When the point defect Co_{Zr} in monoclinic ZrO2 (charge 0, spin 5/2, about C1 symmetry, nucleus: Co with 6 O at 1.84 to 2.15 Å, part of the defect and with the most spin) is calculated with r²SCAN on HSE06 geometries (remark: transition-metal guests' couplings missed their lab check; the orbital term is left out, and may be large; in a test radical the isotropic part was over 25% off the all-electron value), the ⁵⁹Co Fermi contact coupling constant is -112 MHz and the ⁵⁹Co anisotropic HFCC T (A∥ = a_iso + 2T) is 29.1 MHz.
We ran DD-PBE0 on HSE06 geometries on the point defect Co_{Al} in AlN (charge 0, spin 2, about Cs symmetry, nucleus: Co with 4 N at 1.93 to 1.96 Å, part of the defect and with the most spin) (remark: transition-metal guests' couplings missed their lab check; the orbital term is left out, and may be large) and found that its ⁵⁹Co Fermi contact coupling constant is -129 MHz and its ⁵⁹Co anisotropic HFCC T (A∥ = a_iso + 2T) is 44.1 MHz.
We ran PBEsol on HSE06 geometries on the point defect Co_{Hf} in HfZrO4 [Pc] (polar orthorhombic phase, Hf and Zr in alternate (001) planes, charge -1, spin 2, about C1 symmetry, nucleus: Co with 6 O at 1.86 to 2.22 Å, part of the defect and with the most spin) (remark: transition-metal guests' couplings missed their lab check; the orbital term is left out, and may be large) and found that its ⁵⁹Co Fermi contact coupling constant is -118 MHz and its ⁵⁹Co anisotropic HFCC T (A∥ = a_iso + 2T) is 41.4 MHz.
We ran PBEsol on HSE06 geometries on the point defect Co_{Ti} in anatase TiO2 [I41/amd] (charge 0, spin 1/2, about C2v symmetry, nucleus: Co with 6 O at 1.77 to 1.92 Å, part of the defect and with the most spin) (remark: transition-metal guests' couplings missed their lab check; a lower, rearranged state exists; the orbital term is left out, and may be large) and found that its ⁵⁹Co Fermi contact coupling constant is -107 MHz and its ⁵⁹Co anisotropic HFCC T (A∥ = a_iso + 2T) is -147 MHz.
When the point defect Co_{i} in Ge (at the measured lattice, charge +1, spin 1, about Td symmetry, nucleus: Co with 10 Ge at 2.52 to 2.85 Å, part of the defect and with the most spin) is calculated with r²SCAN on HSE06 geometries (remark: transition-metal guests' couplings missed their lab check; the orbital term is left out, and may be large; in a test radical the isotropic part was over 25% off the all-electron value), the ⁵⁹Co Fermi contact coupling constant is -73.9 MHz and the ⁵⁹Co anisotropic HFCC T (A∥ = a_iso + 2T) is 0.00 MHz.